Si4O5N2 film on the Si(001) substrate, O atom (bonded to 2 Si at 1.63 to 1.65 Å with an angle of 168°; 5.4 Å from the defect's centre; 0.5 Å into the amorphous Si4O5N2 from the interface) at an N vacancy (charge -1; 1.6 Å into the amorphous Si4O5N2 from the interface) in a stack
functional: PBEsol ΔSCF on HSE06 geometries
remark: atoms' shifts narrowly missed their lab check; one small model of the interface
defect-induced shift in the O 1s binding energy of the same atom: -0.23 eV
O 1s chemical shift due to initial-state effects, relative to the same atom in the defect-free system: -0.20 eV
ΔEB^final(O 1s), screening term only, vs. the same atom without the defect: -0.03 eV

bare Al(111), O atom (in C11H10Co2O5; bonded to C; one of 5 alike) of the adsorbed product of the step CCTBA → CO* + C11H10Co2O5* (CCTBA dissociates at its Co-C bond), coverage 0.91 per nm²
functional: PBEsol ΔSCF on r2SCAN+rVV10 geometries
remark: not checked against measurements; the product may have lower forms
ΔEB(O 1s) + Φ(adsorbate-free surface), relative to gaseous Co2(CO)6(HC≡CtBu), O bonded to C: -2.49 eV

monoclinic ZrO2 [P21/c, monoclinic], pair made of Zr-site Y and Zr-site Ga, charge -2, atom: O with 1 Ga at 1.91 Å, 1 Zr at 2.08 Å and 1 Y at 2.22 Å, 1.9 Å from the defect
functional: r2SCAN ΔSCF
remark: such values missed their lab check
ΔEB(O 1s) relative to the same site in the perfect lattice: -0.74 eV
O 1s core-level shift with respect to the site-averaged pristine bulk value: -0.97 eV
initial-state contribution to the O 1s core-level shift relative to the same site in the perfect crystal: -0.80 eV
core-hole screening component of the oxygen 1s XPS chemical shift vs. the same crystallographic site in the defect-free crystal: 0.06 eV

amorphous ZrO2 on amorphous SiO2, O atom (bonded to 3 Zr at 2.00 to 2.24 Å; 3.5 Å from the defect's centre; 4.4 Å into the amorphous ZrO2 from the interface) at interstitial H (charge -1; 3.1 Å into the amorphous ZrO2 from the interface) in a stack
functional: PBEsol ΔSCF on HSE06 geometries
remark: atoms' shifts narrowly missed their lab check; one small model of the interface
defect-induced shift in the O 1s binding energy of the same atom: -0.09 eV
O 1s chemical shift due to initial-state effects, relative to the same atom in the defect-free system: -0.11 eV
ΔEB^final(O 1s), screening term only, vs. the same atom without the defect: 0.02 eV